Simulation summary

formula & case & theory & remark & result \\
\hline
C_Si defect near the polar-face SiO2/4H-SiC interface & interface 2, 4H-SiC (000-1) (C face)/amorphous SiO2, d = 2.3 Å into the SiO2, site bonded to 4 O atoms & TASK & one site in one model; includes a wider rearrangement of the stack; involves a charge that breaks a bond of the interface's own; not converged with the cell's size; the same calculation in HSE06 missed its lab check & ε(0/-2) − E_VBM, 4H-SiC 1.83 eV \\
C interstitial near the Al2O3/4H-SiC(0001) interface & depth 4.0 Å in the amorphous Al2O3 from interface 2 with the C-face (000-1) 4H-SiC, bonds to 1 Al and 2 O when charged +2, to 5 Al when charged -4 & r2SCAN & one site in one model; a metastable level in HSE06; not converged with the cell's size; the same calculation in HSE06 missed its lab check & ε(+2/+1) − E_VBM, 4H-SiC 0.58 eV \\